Calculated properties

| Formula | Space group | Case | Method | Result |
|---|---|---|---|---|
| Mg₄IrPtAl₂ | P6̄m2 | substitutional silver on the platinum site, 1 out of 4 | LDA | density of states within about 0.4 eV of the Fermi level 0.395 states/eV per atom |
| Cs₃F₂Cl (101̄0) | P3̄m1 | 7.6 Å slab | PBEsol+D3(BJ) | ionization energy 5.08 eV |
| Zr₂N₂Te (112̄0) | P6₃/mmc | 7.3 Å slab | HISS | ionization energy 5.98 eV |
| Pd₂AgSn₄ | R3̄m | substitutional gallium on the tin site (10-fold site), 1 out of 16 | GGA-PBEsol | density of states within about 0.4 eV of the Fermi level 0.380 states/eV per atom |